DFT results

amorphous InGaZnO4 of low density (4.75 g/cm³), Zn atom (bonded to 4 O; 3.53 Å from the defect) at an O vacancy holding two H (charge +2; as one H on metal and a hydroxyl; the missing O was bonded to 1 In, 1 Ga and 1 Zn; nearest metals Ga at 1.8 Å, In at 2.1 Å, Zn at 2.6 Å, Ga at 3.1 Å and Zn at 3.8 Å) by LAK on r2SCAN geometries (remark: such values missed their lab check; a learned potential made the glass) -> ⁶⁷Zn NMR quadrupolar coupling parameter C_Q 28.2 MHz